DD-PBE0 on HSE06 geometries predicts that the Ca_Ga-Sc_Ga complex in hexagonal GaN (charge +1, spin 1, about Cs symmetry, nucleus: Ga with 4 N at 1.93 to 1.95 Å, 4.66 Å from the atom with the most spin, mean of 2 alike) (remark: the isotropic part lacks core polarization) has an isotropic hf interaction constant a of ⁶⁹Ga of -6.91 MHz and a ⁶⁹Ga anisotropic hyperfine parameter b (A∥ = a + 2b) of 1.70 MHz.
r2SCAN on HSE06 geometries predicts that the F_O-Fe_Ga complex in β-Ga2O3 (charge +1, spin 5/2, on the O site with 3 Ga at a mean 1.91 Å and the Ga site with 6 O at a mean 2.00 Å, about C1 symmetry, nucleus: Ga with 4 O at 1.83 to 1.86 Å, 3.35 Å from the atom with the most spin) (remark: the isotropic part lacks core polarization; in a test radical the isotropic part was over 25% off the all-electron value) has an isotropic hf interaction constant a of ⁶⁹Ga of 8.25 MHz and a ⁶⁹Ga anisotropic hyperfine parameter b (A∥ = a + 2b) of 0.93 MHz.
PBEsol on HSE06 geometries gives the Mg_Ga-V_P complex in zinc-blende GaP (charge -1, spin 1/2, about Cs symmetry, nucleus: Ga with 4 P at 2.36 to 2.37 Å, 3.98 Å from the atom with the most spin) (remark: the isotropic part lacks core polarization) an isotropic hf interaction constant a of ⁶⁹Ga of 92.1 MHz and a ⁶⁹Ga anisotropic hyperfine parameter b (A∥ = a + 2b) of 3.58 MHz.